DFT results

amorphous gallium zinc oxide with an atomic Ga:Zn ratio of 5:1, O atom (of a hydroxyl; neighbours Ga at 1.89 Å (which has 4 O), Ga at 2.10 Å (6 O); H at 0.967 Å; 0.97 Å from the defect) at interstitial H (charge -1; as a hydroxyl; nearest metals Ga at 2.4 Å, Ga at 2.5 Å, Ga at 2.8 Å, Ga at 3.0 Å and Ga at 3.2 Å)
functional: HSE06 ΔSCF on r2SCAN geometries
remark: a learned potential made the glass; metals trap two of the electrons; includes a lasting rearrangement of the glass; without the cell's charged background, about 0.2 eV higher per unit of positive charge
O 1s BE shift vs. mean O BE of the defect-free film: 0.69 eV

aqueous cleavage of the Si-O bond of SiF-O at a corner of the prism Si6O9, on the edge between its two triangles, whose other corners bear H (a cluster model of SiO2) by water (helped by H3PO4), associative pathway, 3 additional explicit waters, etchant concentration 1 mol/L
functional: LC-ωPBE-D3(BJ)/SMD//B3LYP-D4
remark: this method missed its lab check
Gibbs free energy of activation ΔG‡ at 25 °C for the greatest climb from the reactants or any previously reached minimum: 62.6 kJ mol⁻¹
log10(k$_{Eyring}$/s⁻¹) per bond at 25 °C with 1 mol/L etchant: 1.8

amorphous InGaZnO_x (In/Ga/Zn molar ratio 1/4/1), O atom (bonded to 3 Ga; 2.48 Å from the defect) at interstitial H (charge +1; as a hydroxyl; nearest metals Zn at 2.4 Å, Ga at 2.5 Å, Ga at 2.5 Å, In at 2.7 Å and In at 2.8 Å)
functional: r2SCAN
remark: not checked against measurements; a learned potential made the glass; without the cell's charged background, about 0.2 eV higher per unit of positive charge; with the core hole its sign may differ
O 1s binding energy shift without final-state effects, relative to the O average in the defect-free film: 0.16 eV
O 1s binding energy shift without final-state effects, relative to the same atom in the absence of the defect: 0.11 eV

Si-centred dangling bond with mixed Si₂Ge back-bonding in HfO$_2$/SiO$_2$/Si$_{0.75}$Ge$_{0.25}$(001) strained to Si, 0.4 Å into the Si0.75Ge0.25 from interface 1, the upper (001) face of Si0.75Ge0.25 against SiO2, total charge 0, reaction: Si-H + H′2 → Si-H′ + HH′
functional: HSE06
remark: one path at one site in one model; more than one step, with one saddle converged; this method missed its lab check
E$_{TS}$ − E$_{IS}$: 2.80 eV
E$_{TS}$ − E$_{FS}$: 2.45 eV

reaction Al(iPr-amd)(C2H5)2* → Al(iPr-amd)(C2H5)* + C2H5* on Al-terminated Ni2Al3(10-11), iPr-amd: N,N'-diisopropylacetamidinate
functional: RPBE//rev-vdW-DF2
remark: this method puts whole depositions too far uphill
ΔE$_{rxn}$ (species adsorbed separately): -1.21 eV

amorphous indium gallium oxide with an atomic In:Ga ratio of 1:5, In atom (bonded to 6 O; 3.60 Å from the defect) at an O vacancy (charge +2; the missing O was bonded to 1 In and 2 Ga; nearest metals Ga at 2.1 Å, In at 2.3 Å, Ga at 3.1 Å, Ga at 3.5 Å and In at 3.6 Å)
functional: r2SCAN
remark: not checked against measurements; a learned potential made the glass; without the cell's charged background, about 0.2 eV higher per unit of positive charge; with the core hole its sign may differ
In 1s binding energy shift without final-state effects, relative to the In average in the defect-free film: -0.39 eV
In 1s binding energy shift without final-state effects, relative to the same atom in the absence of the defect: 0.05 eV

diffusion of the pair of substitutional Si and a vacancy on Al sites along the coincidence interface of Al3Sc(111) with Ta-terminated WC-type TaN(0001), periodic interface cell with 1:4 surface cells, 0° between the lattices, TaN strain -1.6% × -1.6%
functional: r2SCAN
remark: this method missed its lab check; an idealized interface
point-defect segregation energy from bulk Al$_3$Sc (negative if exothermic): -0.06 eV

molybdenum (Mo) (No. 229), pair of substitutional Cu and Cl atoms on the Mo sublattice, 108-atom host supercell
functional: RPBE on rescaled r2SCAN geometries
remark: the same calculation in r2SCAN missed its lab check on indium's pairs in Cu and Ag
binding energy of the lowest-energy configuration found (positive = attractive): 0.365 eV

elementary step *TiF$_3$ → *TiF$_2$ + *F on the Si/Ti-terminated (131) facet of TiSi$_2$ (C54 structure, a < b < c)
functional: harmonic transition-state theory on optB88-vdW//rev-vdW-DF2
remark: the same calculation in rev-vdW-DF2 missed its lab check on barriers
log₁₀ of the forward rate constant k$_f$ (s⁻¹) at 200 °C: 1.7
log₁₀ of the forward rate constant k$_f$ (s⁻¹) at 300 °C: 3.6
log₁₀ of the forward rate constant k$_f$ (s⁻¹) at 400 °C: 5.0
common logarithm of the rate constant of the back reaction in s⁻¹ per site, at 300 °C and unit coverages: 3.3

H diffusion along the coincidence interface of Rh(111) with N-terminated wurtzite AlN(000-1), matched at 4:3 surface cells, rotated by 30°, AlN strained by -0.1% and -0.1%
functional: PBEsol
remark: the same calculation in r2SCAN missed its lab check; an idealized interface
segregation energy from the Rh lattice interior, most stable bulk site as reference (negative = stable segregation): 0.07 eV

isolated Mn atom on a WS$_2$ monolayer under 1.5% in-plane biaxial tensile strain
functional: transition-state theory on PBEsol with r2SCAN+rVV10's prefactor
remark: the same calculation in r2SCAN+rVV10 missed its lab check on barriers; a closer site of lower spin may have been missed; functionals disagree on its spin
single-path hopping rate in the most favourable direction at 25 °C: 1.5e+06 s⁻¹
single-path hopping rate in the most favourable direction at 100 °C: 3.1e+07 s⁻¹
single-path hopping rate in the most favourable direction at 250 °C: 9.8e+08 s⁻¹
single-path hopping rate in the most favourable direction at 400 °C: 6.6e+09 s⁻¹

bare RuO2(110), ordered monolayer of the carboxylic acid C5H10O2 (R-COOH → RCOO* + H*, R = butyl, H* on a surface anion), 2.55 molecules per nm², 1 per cell
functional: rev-vdW-DF2
remark: this kind of calculation missed its lab check; r2SCAN+rVV10's magnetism here may be an artefact; without spin, though the layer may be magnetic
monolayer thickness (top atom of the uncoated surface to top atom of the molecules, excluding H): 3.1 angstrom

TiN(111) surface with every next-layer N site occupied by NH, reaction N-H* + SiH2(NEt2)2 → N-SiH2(NEt2)* + HNEt2 (first ligand exchange), periodic surface cell, 0.93 nm²
functional: transition-state theory on r2SCAN+rVV10
remark: this method missed its lab check on barriers; a higher saddle may lie on the way; crowded by its periodic images; the products lie above the transition state
log10 k (s⁻¹) for barrier crossing from the adsorbed state, 100 °C: 0.0
log10 k (s⁻¹) for barrier crossing from the adsorbed state, 200 °C: 2.5
log10 k (s⁻¹) for barrier crossing from the adsorbed state, 300 °C: 4.1
log10 k (s⁻¹) for barrier crossing from the adsorbed state, 400 °C: 5.3

hafnium diboride (HfB$_2$) (No. 191), AlB$_2$ prototype, [10$\bar{1}$0] tensile loading, all other stresses zero
functional: r2SCAN
true tensile stress σ at ε = 12.5%: 35.2 GPa
true tensile stress σ at ε = 13.8%: 34.6 GPa
true tensile stress σ at ε = 15%: 33.6 GPa

amorphous InGaZnO_x (In/Ga/Zn molar ratio 1/3/6), Zn atom (with a share of the trapped electrons; neighbours O at 1.94, 1.99 and 2.01 Å; nearest metal In at 2.61 Å; 2.53 Å from the defect) at an O vacancy holding one H (charge -1; as H on metal; the missing O was bonded to 1 Ga and 2 Zn; nearest metals Ga at 1.8 Å, Zn at 1.9 Å, Zn at 2.5 Å, Ga at 2.9 Å and Zn at 3.4 Å)
functional: HSE06 on r2SCAN geometries
remark: such values missed their lab check; a learned potential made the glass; it may ionize in a larger cell; metals trap two of the electrons, and in HSE06 such forms are almost never as stable as charge +1
zinc-67 quadrupolar coupling C_Q: -18.9 MHz
η$_Q$: 0.61

beta-silicon nitride, vacancy–phosphorus defect pair (V$_{N}$–P$_{Si}$), N sublattice position coordinated by 3 Si atoms, mean separation 1.74 Å, total spin magnetization 0 μB (charge state -2), 1 μB (charge state -3)
functional: HISS
remark: a lower electronic state was found; it has rearranged away from the named sites; other motions may carry the capture; such barriers missed their lab check, and real ones can be far lower
activation barrier for capture of a hole at charge -3, Marcus model: 1.19 eV